Task: estimate the MS-PBEl result for Ni12AlSb3 [P4/mmm] (remark: doubtful: it includes the strain energy of another functional's geometry).
Answer: formation energy -0.24 eV per atom

Task: estimate the SCAN result for C1 Ge1 Sn6 [R3m, No. 160] (under an applied pressure of 8 GPa).
Answer: theoretical band gap 0.00 eV

Task: estimate the rMS-RPBEl result for LaN2 [Fm-3m].
Answer: volume 16.6 Å³ per atom

Task: estimate the rVV10 result for C4Cl3CoO4Ge [R3] (at 2 GPa).
Answer: theoretical smallest direct gap 2.558 eV